Crystal & Space group & System & Theory & Remark & Result \\
\hline
tetragonal iron(II) telluride & P4/nmm & neutral iron monovacancy, 32-atom supercell & rVV10 & - & density of states within about 0.4 eV of the Fermi level 0.759 states/eV per atom; spin polarisation near the Fermi level 6.19 %; largest spin moment on one atom 2.175 μB \\
TiWN$_2$ & Imm2 & - & LAK & - & density of states within about 0.4 eV of the Fermi level 0.055 states/eV per atom \\
ordered Ta$_{0.5}$Nb$_{0.5}$C & P4/mmm & boron substitutional on carbon (next to 4 Nb and 2 Ta), 1 in every 16 substituted & TPSS & - & density of states within about 0.4 eV of the Fermi level 0.339 states/eV per atom \\
cubic perovskite SrTaO$_3$ & - & neutral strontium antisite on the tantalum site, 40-atom supercell & LAK & doubtful & density of states within about 0.4 eV of the Fermi level 0.209 states/eV per atom \\